First-principles data

crystal, theory, remark, result
P21/c NdS2(100) on I-42d MgGeAs2(001), r2SCAN+rVV10, -, work of separation 0.83 J/m²; shortest distance across 2.51 Å; interface dipole -0.14 eV
GeTe(100) (Fm-3m) with a Hf₂S(0001) (P6₃/mmc) overlayer, r2SCAN+rVV10, this method failed a lab check: work of separation, work of separation 2.75 J/m²
CaSb₂O₆(10-12) (P-31m) with a Na₃Sb(10-11) (P6₃/mmc) overlayer, r2SCAN+rVV10, -, work of separation 1.38 J/m²; shortest distance across 2.20 Å; interface dipole -1.29 eV
PbZrO₃(011) (Pbam) with a Pb₂O₃(10-2) (P2₁/c) overlayer, r2SCAN+rVV10, -, work of separation 1.15 J/m²; shortest distance across 2.15 Å; interface dipole -0.51 eV
I-43m Pd16S7(110) on P63/mmc Ti2AlC(0001), r2SCAN+rVV10, -, work of separation 4.63 J/m²; shortest distance across 2.34 Å; contact potential 0.28 eV
Sb₂S₃(100) (Pnma) with a Pd₃B(001) (Pnma) overlayer, r2SCAN+rVV10, this method failed a lab check: work of separation, work of separation 0.99 J/m²
LaRh₂(111) (Fd-3m) with a Ho(0001) (P6₃/mmc) overlayer, r2SCAN+rVV10, -, work of separation 1.91 J/m²; shortest distance across 2.81 Å; contact potential 1.23 eV
InBr(010) (Cmcm) with a TmAu(110) (Pm-3m) overlayer, r2SCAN+rVV10, this method failed a lab check: work of separation, work of separation 1.28 J/m²